Calculated properties

Zr3NiPtAuAl3 [P-6] by r2SCAN => mean interband ε2 from 800 to 2500 nm 41
Nb<sub>2</sub>AlC MAX phase by r2SCAN => mean Bader charge (Nb) 1.06 e, mean Bader charge (Al) -0.28 e, mean Bader charge (C) -1.84 e
monoclinic SrHfTe<sub>3</sub> [C2/m, monoclinic] by r2SCAN+rVV10 => volume 36.4 Å³ per atom
cubic Ru<sub>3</sub>Sn<sub>7</sub> [Im-3m, cubic] by r2SCAN => plasma frequency 2.80 eV, rms Fermi velocity 3.78 ×10⁵ m/s, resistivity times mean free path 26.1 ×10⁻¹⁶ Ω m²